Relaxed structures from a DFT study of interstitial O near the interface of amorphous HfO2 on amorphous Al2O3

They can include metastable forms and reference structures, such as a clean host or a free molecule. Learned potentials proposed many of the starting structures, and made any amorphous part.

A periodic cell (Al104Hf80O317, charge +1, net moment 1 μB), relaxed in HSE06:
501
Lattice="11 11 0 -11 11 0 0 0 23.3476" pbc="T T T"
Al -3.2 5.72 0.004
Al 3.318 18.156 0.01
Al 3.315 7.153 0.059
O 0.762 4.52 0.15
Hf 0.054 6.558 0.247
O 0.771 15.52 0.165
Hf 0.064 17.551 0.264
Hf 1.199 20.51 0.345
Hf 1.202 9.509 0.352
Hf -6.302 13.279 0.434
Hf 4.703 13.276 0.44
O -1.323 3.076 0.506
O 3.762 5.444 0.542
O 7.182 7.304 0.541
O -8.586 11.178 0.525
O 2.421 11.175 0.529
O -1.325 14.072 0.52
O 3.775 16.445 0.506
O -3.829 7.258 0.614
Hf -2.824 12.828 0.785
Hf 8.166 12.853 0.804
Hf -6.469 9.986 0.963
Hf 4.537 9.983 1.008
O -0.922 8.248 1.138
Hf -2.916 8.947 1.058
Hf 8.102 8.961 1.085
O 1.764 18.61 1.147
O 1.748 7.609 1.176
O -0.913 19.24 1.158
O -6.562 7.814 1.317
O 4.437 7.802 1.369
O -2.389 10.984 1.459
O 8.597 10.997 1.463
O -3.534 4.966 1.597
O -3.551 16.016 1.586
O 1.002 1.95 1.682
O 1.004 12.947 1.696
O -4.664 9.826 1.774
O 6.337 9.81 1.818
Hf -5.651 5.797 1.854
Hf 5.331 5.788 1.895
O -0.823 5.64 2.002
O -6.592 12.127 1.996
O 4.403 12.123 2.005
O -5.942 14.733 1.959
O 5.051 14.735 1.957
O -0.818 16.634 2.015
Hf 0.077 3.78 2.154
Hf 0.081 14.777 2.167
O 0.874 9.884 2.345
O 0.881 20.877 2.345
O -7.572 9.922 2.62
O -3.939 12.75 2.598
O 7.052 12.755 2.607
O 3.421 9.92 2.655
Hf -8.647 11.717 2.749
Hf 2.356 11.722 2.764
O 1.627 4.426 3.072
Hf 2.886 7.986 3.092
Hf -0.353 8.374 3.148
O -2.548 9.033 3.147
O 1.633 15.418 3.077
Hf 2.905 18.987 3.055
O 8.459 9.04 3.167
Hf -0.336 19.363 3.163
Hf -2.569 5.264 3.336
O 3.885 6.261 3.345
Hf -2.567 16.269 3.325
O 3.898 17.26 3.306
Hf -3.592 10.887 3.353
Hf 7.395 10.894 3.375
O -1.456 3.487 3.53
O -4.405 6.456 3.493
O -1.455 14.494 3.54
O -4.406 17.464 3.502
O 1.153 7.224 3.716
Hf -5.701 13.613 3.668
Hf 5.3 13.629 3.673
O 1.179 18.209 3.685
O -7.512 12.818 4.131
O 3.494 12.821 4.141
O -1.579 6.969 4.175
O -1.578 17.965 4.182
O -3.908 3.957 4.336
O -3.904 14.964 4.328
O -9.727 11.845 4.446
O -2.028 11.572 4.481
O 8.977 11.566 4.476
O 1.273 11.861 4.453
Hf 2.619 5.126 4.631
O -6.471 15.218 4.611
O 4.522 15.228 4.613
Hf 2.619 16.153 4.623
Hf -3.529 7.931 4.726
Hf 7.468 7.931 4.736
O -4.632 9.748 4.702
O 6.368 9.745 4.727
O -7.755 8.526 4.93
O 3.233 8.515 4.965
O -0.241 9.175 4.98
O -0.23 20.161 4.993
O 6.466 12.549 5.147
Hf -2.606 13.515 5.055
Hf 8.396 13.508 5.053
O -4.538 12.565 5.157
Hf -0.227 11.119 5.491
Hf 10.773 11.113 5.487
O 1.9 3.496 5.582
Hf -5.275 5.556 5.634
O 1.914 14.515 5.588
Hf -5.272 16.55 5.641
O -3.243 6.036 5.733
O -3.245 17.041 5.747
O -5.22 7.587 5.868
O 5.77 7.579 5.871
O 1.343 6.045 6.05
Hf -6.346 9.28 6.01
Hf 4.653 9.276 6.028
O 1.328 17.06 6.043
O -0.93 5.09 6.13
Hf -0.455 7.182 6.073
O -6.817 11.26 6.085
O 4.182 11.257 6.093
Hf -8.369 12.618 6.099
Hf 2.635 12.627 6.101
Hf -0.481 18.187 6.098
O -0.716 2.075 6.183
O -2.425 8.611 6.215
O 8.576 8.607 6.228
O -0.712 13.087 6.19
O -0.936 16.1 6.151
O 3.816 16.881 6.445
O 3.823 5.843 6.478
O -9.59 11.02 6.834
O 1.413 11.026 6.834
O -2.885 3.173 6.909
O -2.883 14.181 6.913
Hf 0.642 4.129 7.027
O -6.661 13.806 6.994
O 4.351 13.804 7.001
Hf 0.642 15.131 7.024
Hf -5.347 12.239 7.189
Hf 5.656 12.231 7.193
O 0.926 8.207 7.31
O 0.911 19.207 7.321
O -1.097 10.631 7.409
O 9.9 10.623 7.411
O -4.718 5 7.508
Hf -2.566 5.113 7.474
O -3.267 11.83 7.525
O 7.732 11.817 7.509
O -4.715 16.004 7.518
Hf -2.571 16.116 7.492
Hf -3.071 9.84 7.572
Hf 7.928 9.832 7.592
Hf 2.552 17.962 7.641
Hf 2.561 6.952 7.655
O -5.112 10.121 7.67
O 5.888 10.111 7.686
O 1.596 2.423 7.838
O -1.404 6.929 7.843
O -7.298 8.699 7.823
O 3.711 8.687 7.841
O 1.604 13.426 7.844
O -1.422 17.94 7.87
Hf -1.573 1.798 8.084
Hf -1.57 12.812 8.088
O -0.928 3.805 8.418
O 1.504 5.339 8.408
Hf 0.64 9.935 8.361
O -0.928 14.82 8.432
O 1.522 16.333 8.394
Hf 0.638 20.94 8.365
Hf -6.131 15.037 8.602
Hf 4.894 15.022 8.616
O -7.136 11.793 8.673
O 3.877 11.784 8.679
O 6.002 13.349 8.931
O -5.009 13.368 8.921
O 4.117 5.895 9.302
O 4.138 16.885 9.295
O -0.012 0.808 9.376
O -2.615 9.232 9.358
O 8.384 9.252 9.391
Hf -6.728 9.931 9.409
Hf 4.286 9.92 9.422
O -0.006 11.815 9.375
O -2.616 5.483 9.524
O -2.625 16.489 9.543
Hf 2.222 12.639 9.611
Hf -8.798 12.659 9.617
O 3.186 3.51 9.681
O -8.883 10.339 9.744
O 2.123 10.338 9.741
O 3.198 14.493 9.688
Hf -1.57 7.332 9.851
O 2.243 7.308 9.934
O -0.001 8.671 9.905
Hf -1.595 18.347 9.876
O 2.252 18.306 9.915
O -0.007 19.676 9.92
O -2.123 2.18 9.996
O -5.218 8.465 9.997
O 5.788 8.454 10.023
O -2.106 13.203 10.009
Hf 2.196 5.231 10.292
Hf 2.224 16.227 10.271
O -5.17 10.947 10.422
O 5.842 10.945 10.431
Hf -1.414 4.06 10.514
Hf -1.418 15.088 10.535
O 0.787 3.799 10.565
O 0.776 14.855 10.585
Hf -6.465 7.147 10.845
O -5.391 14.991 10.787
O 5.62 14.982 10.784
Hf 4.528 7.136 10.868
Hf -5.438 12.901 10.859
Hf 5.573 12.894 10.882
O -0.486 6.049 11.007
Hf -3.762 9.608 11.045
O -0.527 17.075 11.043
Hf 7.232 9.61 11.084
O -7.371 8.958 11.227
O 3.637 8.952 11.231
Hf -0.826 0.858 11.301
Hf 1.527 8.89 11.34
Hf -0.831 11.885 11.288
O -7.315 12.501 11.25
O 3.701 12.473 11.273
Hf 1.514 19.897 11.34
O -2.628 7.875 11.479
O -2.651 18.876 11.512
O 1.262 1.455 11.589
O 1.274 12.49 11.588
O -2.786 11.294 11.722
O 8.227 11.282 11.777
O -2.756 4.438 12.033
Al -4.483 4.763 12.034
O 3.205 5.953 12.018
O -4.863 6.503 12.004
O 6.121 6.494 12.039
O 3.213 16.959 11.996
O -0.845 2.712 12.117
O -0.037 10.129 12.056
O -0.829 13.729 12.147
O -2.769 15.458 12.06
Al -4.504 15.752 12.058
O -0.027 21.118 12.103
Al 0.856 3.183 12.23
Al 0.873 14.211 12.233
Al -8.287 12.217 12.729
Al 2.697 12.223 12.741
O -4.571 13.082 12.685
O 6.422 13.056 12.714
Al -0.263 6.275 12.76
O 1.103 7.452 12.825
Al -0.283 17.3 12.784
O 1.107 18.454 12.829
Al -3.514 7.328 12.951
O -4.169 9.091 12.979
O 6.805 9.095 13.016
Al -3.547 18.334 12.985
O 0.626 4.778 13.107
O 0.617 15.809 13.13
O 2.115 10.417 13.171
O -8.893 10.471 13.224
Al -2.937 12.315 13.296
Al 8.083 12.32 13.337
O 2.213 2.906 13.371
O 2.269 13.986 13.357
O -1.94 6.34 13.552
Al 2.718 6.61 13.631
O -6.781 11.659 13.647
O -1.257 11.689 13.647
O -1.958 17.361 13.603
Al 2.722 17.626 13.588
O 4.158 11.686 13.736
O 9.801 11.728 13.681
O -4.416 4.613 13.825
Al 0.294 10.643 13.795
Al -2.633 4.54 13.945
O -4.45 15.588 13.857
Al 0.316 21.667 13.868
O -7.494 8.213 13.988
O 3.516 8.191 14.023
Al -2.66 15.541 13.962
Al -5.403 12.555 14.184
Al 5.583 12.554 14.225
O -2.393 2.805 14.284
Al -7.44 10.037 14.253
Al 3.524 10.012 14.277
O -2.413 13.801 14.259
O 4.341 5.866 14.517
O -4.021 11.471 14.509
O 6.983 11.469 14.543
O 4.378 16.903 14.469
Al -4.172 9.705 14.642
O 0.858 12.246 14.609
Al 1.495 15.115 14.648
Al 1.491 4.086 14.676
O -4.256 7.313 14.721
Al 6.803 9.701 14.685
O 6.728 7.305 14.756
Al -0.825 13.108 14.808
O 0.837 1.19 14.902
Al -0.807 2.108 14.907
Al 4.872 7.529 15.038
Al -6.1 7.571 14.956
O 1.916 5.837 15.072
Al -5.641 15.606 15.134
Al 5.4 15.647 15.098
O 1.988 16.849 15.074
O -0.167 9.662 15.201
O -0.192 20.617 15.206
O -0.193 3.802 15.343
O -5.833 9.492 15.262
O 5.134 9.524 15.308
O -0.192 14.793 15.324
O -5.791 13.791 15.407
O 5.176 13.866 15.359
O -2.77 9.174 15.582
O 8.22 9.152 15.611
O -2.584 5.21 15.775
O -7.927 10.827 15.779
O 2.955 10.773 15.805
O -2.576 16.186 15.797
Al -2.791 7.296 15.857
Al 2.084 12.333 15.859
Al -2.778 18.263 15.862
O 2.378 3.203 15.988
Al -8.826 12.355 16.032
O 2.271 14.147 16.064
O -1.019 7.087 16.191
O -0.988 18.029 16.244
Al -1.674 10.411 16.314
Al 9.303 10.405 16.337
O -1.357 12.212 16.251
O 9.606 12.198 16.311
Al -0.776 5.182 16.425
Al -0.743 16.152 16.431
Al 0.057 8.465 16.493
Al 0.04 19.45 16.503
O -6.756 7.368 16.633
O 4.342 7.391 16.714
Al 2.543 17.46 16.699
Al 2.225 6.24 16.805
O -5.162 15.894 16.874
O 5.842 15.924 16.853
Al -6.679 10.325 17.007
Al 4.329 10.298 16.994
O 1.635 7.927 17.141
Al 5.443 13.458 17.133
O 5.127 11.805 17.205
Al -5.492 13.393 17.173
O 1.6 18.915 17.168
Al -3.375 4.656 17.301
O 7.212 13.853 17.308
Al -3.394 15.668 17.316
O 0.841 16.35 17.324
O 0.693 5.507 17.357
O -3.657 7.171 17.447
O -5.68 11.714 17.39
O 1.046 12.033 17.362
O -3.743 13.852 17.35
Al -2.477 12.646 17.515
Al 8.459 12.649 17.537
O -3.605 18.151 17.484
O -0.656 9.707 17.619
O -2.994 10.978 17.555
O 7.98 10.964 17.595
Al 2.028 14.987 17.621
O -0.669 20.695 17.625
O -8.505 12.551 17.737
Al 2.537 3.39 17.777
Al -5.398 7.602 17.779
Al 5.66 7.653 17.82
O 2.251 12.322 17.817
O -1.435 4.38 17.922
O 3.18 5.19 17.883
O 3.24 16.279 17.859
O -5.502 9.317 17.973
O 5.575 9.383 18.035
O -1.385 15.402 17.953
O -8.067 10.071 18.196
O 3.001 10.074 18.3
Al 4.889 5.006 18.443
O -6.599 14.183 18.398
O 4.46 14.182 18.447
Al 4.941 15.952 18.463
Al -4.168 10.273 18.631
Al 2.141 8.619 18.691
Al 2.091 19.669 18.705
Al 6.955 10.196 18.753
O 1.165 3.546 18.94
Al 0.139 5.041 19.03
O -3.409 5.129 19.036
O 1.074 14.525 19.01
O -1.918 2.062 19.102
O -5.697 6.582 19.147
O -1.855 13.023 19.095
O -3.381 16.099 19.055
Al 0.01 16.109 19.123
O 5.351 6.601 19.172
Al -3.002 6.987 19.235
Al -0.286 10.37 19.231
Al -8.317 11.518 19.243
Al -0.317 21.395 19.223
Al -2.955 17.922 19.263
O -3.375 8.88 19.446
O -1.281 6.87 19.492
O 7.743 8.815 19.527
Al 2.695 11.338 19.547
O -10.145 11.642 19.542
O -1.209 17.77 19.482
Al -2.203 3.848 19.568
O 0.683 8.957 19.637
Al -2.212 14.786 19.57
O 0.639 19.984 19.668
O 0.906 11.542 19.808
O 3.038 18.927 19.95
O 1.115 6.245 19.966
O 3.071 7.911 19.979
O 1.133 17.241 19.956
O -4.306 11.411 20.066
O 6.721 11.406 20.094
Al 1.002 2.317 20.197
O -8.248 13.003 20.271
O 2.802 12.959 20.253
Al 1.058 13.285 20.262
Al 4.02 14.197 20.308
O -5.662 15.451 20.254
O 5.372 15.461 20.299
Al -0.004 7.544 20.446
O -1.556 10.76 20.363
O 9.45 10.817 20.378
Al -7.027 14.225 20.385
O -0.744 4.213 20.53
O -7.225 10.648 20.521
Al -2.741 12.245 20.493
Al 8.259 12.306 20.524
Al 0.027 18.543 20.47
O -0.814 15.225 20.584
O 3.813 10.582 20.696
Al 2.682 6.306 20.797
O -3.222 13.986 20.791
Al 2.712 17.298 20.775
O 7.83 14.058 20.855
Al -5.257 6.11 20.984
Al 5.749 6.083 20.976
O -3.736 7.014 20.955
O -3.685 17.942 20.985
O 2.981 4.538 21.13
Al -7.021 8.895 21.137
O 2.988 15.507 21.083
Al 7.314 8.672 21.244
Al -3.748 8.754 21.162
Al 4.044 8.812 21.209
Al -5.721 11.309 21.237
Al 5.349 11.285 21.301
O 5.086 13.232 21.405
O -5.942 13.25 21.41
O 5.733 9.342 21.536
O -5.339 9.383 21.518
Al -4.618 14.478 21.634
Al 6.381 14.511 21.646
O -6.672 6.971 21.698
O 4.357 6.961 21.735
O 0.492 2.426 21.908
O 0.513 13.447 21.939
Al -1.442 10.634 22.114
Al 9.552 10.668 22.126
O 0.073 8.076 22.151
O 0.075 19.062 22.165
O -2.497 12.026 22.277
O 8.473 12.035 22.3
Al -0.62 3.877 22.351
O -4.572 5.126 22.407
O 1.958 6.358 22.442
O -2.614 9.328 22.405
O 8.444 9.325 22.43
Al -0.622 14.885 22.383
O -4.578 16.087 22.385
O 1.955 17.335 22.414
O -1.543 5.536 22.718
O -1.543 16.542 22.744
O -7.87 8.973 22.776
O 3.162 8.952 22.827
Al 2.513 4.569 22.908
O -10.912 10.959 22.876
O 0.084 10.952 22.886
Al 2.523 15.559 22.876
O -5.833 11.395 23.014
O 5.229 11.382 23.065
O -8.164 13.809 23.232
O 2.842 13.802 23.231
Al 1.355 1.572 23.289
Al 1.361 12.572 23.312
O -4.375 13.719 23.286
O 6.618 13.747 23.298
Al -3.218 16.742 23.324

A periodic cell (Al104Hf80O317), relaxed in HSE06:
501
Lattice="11 11 0 -11 11 0 0 0 23.3476" pbc="T T T"
Al 3.316 7.163 0.038
Al 3.328 18.169 0.016
O 0.767 4.525 0.143
Hf 0.056 6.564 0.226
O 0.772 15.533 0.169
Hf 1.203 9.517 0.35
Hf 0.06 17.563 0.254
Hf 1.208 20.517 0.342
Hf -6.291 13.286 0.428
O -1.314 3.073 0.506
O 3.767 5.456 0.532
O -8.58 11.184 0.521
O 2.426 11.182 0.535
Hf 4.719 13.294 0.45
O -1.319 14.08 0.517
O 3.775 16.462 0.529
O -3.829 7.284 0.571
O 7.159 7.282 0.573
Hf -2.812 12.83 0.778
Hf 8.184 12.839 0.804
Hf -6.464 9.995 0.966
Hf 4.535 9.989 0.988
O -0.914 8.25 1.133
Hf 8.088 8.949 1.086
Hf -2.903 8.958 1.055
O 1.751 7.612 1.162
O 1.762 18.623 1.156
O -0.927 19.235 1.158
O -6.56 7.823 1.332
O 4.435 7.817 1.349
O -2.386 10.988 1.467
O 8.603 10.984 1.472
O -3.539 5 1.573
O -3.54 16.001 1.583
O 1.01 1.956 1.679
O 1.011 12.953 1.698
O -4.659 9.829 1.775
O 6.333 9.817 1.811
Hf -5.654 5.809 1.87
Hf 5.346 5.801 1.873
O -0.815 5.65 1.997
O -6.588 12.135 1.991
O 4.411 12.143 2.013
O -5.935 14.742 1.952
O 5.065 14.75 1.966
O -0.818 16.64 2.014
Hf 0.084 3.788 2.145
Hf 0.083 14.784 2.163
O 0.877 20.882 2.342
O 0.885 9.871 2.35
O -7.574 9.93 2.62
O 3.432 9.93 2.643
O -3.933 12.753 2.596
O 7.063 12.756 2.608
Hf -8.642 11.727 2.75
Hf 2.363 11.727 2.765
O 1.634 4.423 3.069
Hf 2.897 7.993 3.073
Hf -0.34 8.349 3.144
O -2.544 9.027 3.145
O 1.635 15.426 3.08
Hf 2.902 18.995 3.06
O 8.454 9.036 3.168
Hf -0.338 19.366 3.159
Hf -2.566 5.268 3.311
O 3.896 6.269 3.329
Hf -2.565 16.269 3.322
O 3.899 17.271 3.324
Hf -3.59 10.889 3.351
Hf 7.399 10.893 3.373
O -1.453 3.493 3.518
O -4.396 6.463 3.491
O -1.451 14.495 3.538
O -4.399 17.465 3.495
O 1.175 7.205 3.704
Hf -5.695 13.625 3.663
Hf 5.302 13.628 3.676
O 1.176 18.216 3.694
O -7.505 12.822 4.131
O 3.494 12.826 4.147
O -1.578 6.96 4.177
O -1.576 17.966 4.184
O -3.899 3.967 4.327
O -3.903 14.963 4.326
O -9.724 11.852 4.446
O -2.024 11.566 4.478
O 8.977 11.571 4.479
O 1.275 11.854 4.454
Hf 2.617 5.146 4.623
O -6.474 15.225 4.608
O 4.527 15.23 4.619
Hf 2.62 16.151 4.63
Hf -3.528 7.932 4.727
Hf 7.471 7.93 4.738
O -4.628 9.748 4.704
O 6.372 9.749 4.73
O -7.76 8.542 4.931
O 3.239 8.531 4.946
O -0.234 9.16 4.973
Hf 8.4 13.516 5.048
O -0.233 20.166 4.989
Hf -2.602 13.511 5.051
O -4.536 12.564 5.152
O 6.466 12.561 5.151
Hf -0.224 11.107 5.488
Hf 10.777 11.116 5.489
O 1.909 3.508 5.581
Hf -5.275 5.559 5.646
O 1.913 14.513 5.591
Hf -5.276 16.552 5.642
O -3.247 17.04 5.748
O -3.249 6.048 5.753
O -5.227 7.589 5.861
O 5.771 7.582 5.868
O 1.333 6.05 6.05
Hf -6.347 9.282 6.014
Hf 4.652 9.278 6.027
O -0.936 5.091 6.137
Hf -0.469 7.182 6.085
O -6.816 11.262 6.085
O 4.181 11.259 6.096
Hf -8.365 12.626 6.1
Hf 2.632 12.625 6.11
O -0.933 16.098 6.147
O 1.334 17.059 6.051
Hf -0.474 18.185 6.095
O -0.713 2.082 6.181
O -2.42 8.61 6.217
O 8.578 8.605 6.23
O -0.714 13.077 6.184
O 3.817 5.865 6.462
O 3.818 16.877 6.461
O -9.589 11.023 6.835
O 1.411 11.019 6.835
O -2.886 3.174 6.906
O -2.883 14.176 6.907
Hf 0.641 4.129 7.024
O -6.656 13.806 6.999
O 4.345 13.805 7.005
Hf 0.644 15.131 7.03
Hf -5.344 12.236 7.189
Hf 5.653 12.234 7.199
O 0.919 8.206 7.314
O 0.914 19.207 7.324
O -1.097 10.622 7.407
O 9.9 10.627 7.41
O -4.721 4.998 7.517
Hf -2.569 5.112 7.482
O -3.265 11.823 7.519
O 7.73 11.821 7.516
O -4.72 15.999 7.516
Hf -2.569 16.112 7.487
Hf -3.072 9.835 7.579
Hf 7.927 9.835 7.59
Hf 2.554 6.954 7.657
O -5.111 10.118 7.671
O 5.887 10.114 7.686
Hf 2.552 17.958 7.659
O 1.598 2.424 7.836
O -7.299 8.696 7.826
O 3.705 8.69 7.837
O 1.598 13.422 7.846
O -1.412 6.93 7.855
O -1.416 17.934 7.865
Hf -1.572 1.8 8.084
Hf -1.566 12.803 8.084
O -0.929 3.806 8.421
O 1.508 5.334 8.405
Hf 0.638 9.934 8.37
O -0.93 14.812 8.425
O 1.516 16.331 8.405
Hf 0.638 20.939 8.37
Hf -6.12 15.028 8.618
Hf 4.883 15.026 8.623
O -7.138 11.787 8.674
O 3.872 11.787 8.686
O -5.004 13.353 8.927
O 5.995 13.352 8.935
O 4.123 5.888 9.302
O 4.126 16.887 9.307
O -0.01 0.808 9.375
O -2.623 9.23 9.368
O 8.383 9.245 9.384
Hf -6.736 9.924 9.418
Hf 4.279 9.922 9.425
O -0.011 11.808 9.374
O -2.621 5.48 9.531
O -2.624 16.484 9.536
Hf 2.205 12.643 9.628
Hf -8.797 12.653 9.617
O 3.187 3.504 9.681
O -8.885 10.336 9.747
O 2.119 10.336 9.744
O 3.192 14.495 9.693
Hf -1.577 7.331 9.865
O 2.245 7.302 9.928
O -0.004 8.664 9.909
Hf -1.588 18.337 9.874
O 2.243 18.303 9.925
O -0.01 19.676 9.922
O -2.12 2.178 9.995
O -5.23 8.456 10.006
O 5.784 8.455 10.017
O -2.113 13.191 9.999
Hf 2.199 5.226 10.29
Hf 2.208 16.223 10.291
O -5.179 10.937 10.425
O 5.837 10.943 10.435
Hf -1.418 4.058 10.521
Hf -1.418 15.072 10.53
O 0.787 3.799 10.566
O 0.781 14.818 10.572
O -5.392 14.981 10.783
O 5.608 14.981 10.787
Hf -6.478 7.141 10.867
Hf 4.527 7.136 10.865
Hf -5.436 12.888 10.87
Hf 5.547 12.891 10.88
O -0.495 6.044 11.015
O -0.509 17.058 11.028
Hf -3.773 9.598 11.058
Hf 7.232 9.605 11.079
O -7.378 8.957 11.237
O 3.634 8.95 11.229
Hf -0.826 0.855 11.302
Hf -0.845 11.873 11.295
O -7.315 12.493 11.255
O 3.676 12.471 11.273
Hf 1.522 8.89 11.354
Hf 1.508 19.888 11.359
O -2.637 7.868 11.492
O -2.647 18.87 11.503
O 1.262 1.451 11.589
O 1.255 12.464 11.596
O -2.805 11.29 11.723
O 8.228 11.276 11.77
O -2.765 4.428 12.036
Al -4.491 4.753 12.04
O 3.205 5.948 12.013
O -4.869 6.494 12.01
O 6.124 6.49 12.024
O -2.773 15.439 12.042
O 3.201 16.955 12.01
O -0.845 2.711 12.116
O -0.048 10.114 12.058
O -0.839 13.722 12.132
Al -4.502 15.748 12.05
O -0.035 21.115 12.105
Al 0.857 3.18 12.23
Al 0.866 14.196 12.236
Al -8.291 12.207 12.735
O -4.584 13.073 12.696
O 6.421 13.056 12.699
Al -0.267 6.267 12.769
O 1.101 7.442 12.823
Al 2.683 12.214 12.76
Al -0.276 17.273 12.781
O 1.098 18.444 12.834
Al -3.53 7.32 12.968
O -4.18 9.084 12.989
O 6.811 9.086 13.007
Al -3.539 18.322 12.98
O 0.627 4.772 13.109
O 0.616 15.783 13.121
O 2.106 10.401 13.172
O -8.901 10.455 13.219
Al -2.945 12.309 13.306
Al 8.081 12.319 13.329
O 2.267 13.967 13.337
O 2.214 2.902 13.369
O -1.946 6.326 13.558
Al 2.725 6.6 13.632
O -1.259 11.689 13.629
O -1.957 17.334 13.573
Al 2.724 17.598 13.629
O -6.795 11.647 13.662
O 4.176 11.652 13.697
O 9.798 11.731 13.674
O -4.427 4.607 13.832
Al 0.286 10.639 13.8
O -4.442 15.596 13.845
Al 0.309 21.664 13.872
Al -2.643 4.536 13.955
O -7.498 8.195 14.008
O 3.513 8.186 14.015
Al -2.654 15.536 13.958
Al -5.415 12.543 14.198
Al 5.578 12.536 14.202
O -2.399 2.801 14.284
Al -7.457 10.016 14.267
Al 3.524 10.008 14.276
O -2.413 13.796 14.254
O 4.349 5.868 14.502
O -4.029 11.458 14.51
O 6.981 11.464 14.526
O 4.36 16.881 14.477
O 0.85 12.226 14.619
Al 1.492 4.078 14.68
O -4.266 7.305 14.734
O 6.729 7.302 14.747
Al -4.191 9.693 14.657
Al 6.798 9.698 14.675
Al 1.507 15.059 14.682
Al -0.821 13.1 14.819
O 0.834 1.189 14.894
Al -0.811 2.107 14.904
Al -6.13 7.543 15.018
Al 4.87 7.533 15.034
O 1.923 5.827 15.072
Al -5.628 15.615 15.126
Al 5.382 15.629 15.104
O 1.946 16.806 15.078
O -0.187 9.644 15.19
O -0.207 20.626 15.211
O -0.198 3.8 15.34
O -5.849 9.494 15.285
O 5.136 9.511 15.3
O -0.194 14.778 15.325
O -5.794 13.811 15.386
O 5.205 13.837 15.353
O -2.79 9.166 15.601
O 8.203 9.165 15.615
O -2.6 5.198 15.789
O -7.96 10.799 15.785
O 2.976 10.777 15.798
O -2.588 16.182 15.793
Al -2.803 7.29 15.873
Al -2.802 18.281 15.878
O 2.372 3.188 15.989
Al -8.833 12.338 16.039
Al 2.001 12.27 15.965
O 2.347 14.108 16.015
O -1.029 7.078 16.192
O -1.388 12.194 16.233
O -1.026 18.054 16.21
Al -1.686 10.404 16.321
Al 9.298 10.404 16.342
O 9.603 12.2 16.308
Al -0.781 5.176 16.428
Al -0.765 16.146 16.43
Al 0.047 8.461 16.492
Al 0.027 19.447 16.504
O -6.698 7.35 16.684
O 4.327 7.366 16.705
Al 2.23 6.242 16.805
Al 2.246 17.258 16.801
O -5.156 15.883 16.874
O 5.824 15.864 16.875
Al -6.665 10.307 16.994
Al 4.311 10.321 16.999
O 1.626 7.923 17.135
Al 5.465 13.445 17.118
Al -5.498 13.407 17.152
O 1.594 18.909 17.156
Al -3.381 4.656 17.327
O -5.723 11.738 17.308
O 5.191 11.787 17.253
O -3.751 13.841 17.348
Al -3.377 15.647 17.324
O 0.692 5.503 17.354
O 1.015 12.162 17.414
O 7.214 13.846 17.359
O 0.726 16.447 17.352
O -3.649 7.149 17.473
Al -2.47 12.651 17.52
O -3.632 18.17 17.487
O -0.669 9.695 17.615
O -2.99 10.981 17.577
O 7.982 10.967 17.602
Al 8.473 12.645 17.551
O -0.672 20.697 17.629
O -8.529 12.546 17.745
Al 2.528 3.384 17.777
Al -5.385 7.625 17.806
Al 5.633 7.651 17.821
Al 2.471 14.448 17.778
O -1.437 4.363 17.921
O 3.177 5.181 17.878
O 2.378 12.52 17.891
O -1.412 15.362 17.936
O 3.173 16.189 17.874
O -5.465 9.345 18.01
O 5.54 9.377 18.029
O -8.044 10.064 18.202
O 2.98 10.084 18.268
Al 4.888 4.999 18.434
O -6.604 14.178 18.4
O 4.323 14.156 18.388
Al 4.874 15.982 18.436
Al 2.135 8.642 18.677
Al -4.107 10.245 18.678
Al 6.91 10.219 18.731
Al 2.112 19.653 18.684
O 1.163 3.552 18.947
Al 0.14 5.058 19.034
O 1.184 14.546 19.024
O -1.886 2.044 19.113
O -3.386 5.123 19.065
O -1.854 13.037 19.099
Al 0.137 16.044 19.053
O -3.378 16.115 19.058
O -5.699 6.578 19.16
O 5.327 6.593 19.172
Al -0.245 10.423 19.192
Al -8.312 11.509 19.244
Al -0.303 21.381 19.227
Al -2.977 6.964 19.252
Al -2.972 17.944 19.263
Al 2.711 11.417 19.449
O -1.253 6.835 19.487
O 7.682 8.837 19.522
O -3.332 8.852 19.48
O -1.247 17.842 19.499
Al -2.183 3.832 19.57
O 0.675 8.973 19.618
O -10.14 11.634 19.557
Al -2.179 14.816 19.569
O 0.667 19.982 19.663
O 0.938 11.552 19.843
O 1.131 6.255 19.958
O 3.066 7.928 19.965
O 1.133 17.247 19.964
O 3.053 18.928 19.951
O -4.285 11.416 20.074
O 6.72 11.417 20.097
Al 1.008 2.313 20.194
O 5.365 15.426 20.23
O -1.532 10.78 20.338
O -8.242 13.001 20.273
O 2.809 12.977 20.347
Al 1.059 13.295 20.267
O -5.646 15.444 20.251
Al 0.011 7.56 20.427
O 9.457 10.79 20.385
Al -7.018 14.222 20.376
Al 4.002 14.217 20.393
O -0.735 4.214 20.536
O -7.212 10.651 20.529
Al -2.721 12.265 20.493
Al 8.277 12.281 20.525
Al 0.017 18.546 20.456
O 3.831 10.611 20.625
O -0.757 15.223 20.559
Al 2.696 6.317 20.784
O -3.179 14.015 20.815
Al 2.704 17.316 20.787
O 7.852 14.038 20.856
Al -5.265 6.091 20.953
Al 5.739 6.085 20.971
O -3.729 6.988 20.971
O -3.71 17.959 20.992
O 2.996 4.544 21.121
Al -7.009 8.897 21.135
O 3.012 15.54 21.131
Al -3.736 8.726 21.19
Al 7.287 8.689 21.235
Al 4.026 8.85 21.18
Al -5.705 11.31 21.236
Al 5.34 11.294 21.294
O -5.928 13.25 21.405
O 5.103 13.248 21.428
O -5.323 9.38 21.515
O 5.711 9.36 21.567
Al -4.606 14.485 21.623
Al 6.409 14.491 21.644
O -6.662 6.971 21.704
O 4.348 6.972 21.722
O 0.499 2.426 21.909
O 0.516 13.454 21.953
O 0.072 8.079 22.138
Al -1.421 10.634 22.083
Al 9.556 10.64 22.13
O 0.077 19.077 22.162
Al -0.615 3.877 22.348
O -2.482 12.021 22.276
O 8.483 12.016 22.305
O -4.589 5.106 22.375
O 1.958 6.36 22.43
O -2.591 9.331 22.402
O 8.424 9.313 22.436
Al -0.613 14.889 22.368
O -4.588 16.09 22.39
O 1.958 17.355 22.431
O -1.548 5.535 22.714
O -1.543 16.544 22.734
O -7.855 8.979 22.78
O 3.15 8.969 22.806
Al 2.521 4.577 22.896
O -10.914 10.957 22.883
O 0.085 10.953 22.891
Al 2.525 15.579 22.905
O -5.822 11.398 23.015
O 5.218 11.4 23.061
O -8.155 13.818 23.228
Al 1.366 1.58 23.286
Al -3.217 5.739 23.313
Al 1.375 12.583 23.311
O -4.364 13.72 23.28
O 6.643 13.747 23.307
O 2.855 13.822 23.252
Al -3.218 16.736 23.321
